Computed values

r²SCAN+rVV10 run on clean Ge(001)-(2×1), reaction AsCl3(g) → AsCl2* + Cl* (dissociative adsorption; the two halves go to the two atoms of one dimer) at whichever two nearby dimer atoms give the lowest path (bare Ge and bare Ge), 2.56 nm² surface cell finished: d_As-Ge (new bond, final state) = 2.48 Å, d_Cl-Ge (new bond, final state) = 2.21 Å